{"formula": "cubic Lu2Ge2O7", "case": "Sb_Ge center, 1 in 8", "xc": "r2SCAN meta-GGA", "lattice parameter a [Å]": 9.905, "average distance from the dopant site to its 6 nearest neighbors [Å]": 2.070, "ΔV/V (per-atom volumes) [%]": 2.786}
{"formula": "rhombohedral TlCoF6", "sg": "R-3", "case": "Zn_Co center, 1 in 4", "xc": "r2SCAN meta-GGA", "lattice parameter a [Å]": 5.122, "unit-cell parameter c [Å]": 14.35, "average distance from the dopant site to its 6 nearest neighbors [Å]": 2.010, "ΔV/V (per-atom volumes) [%]": 1.196}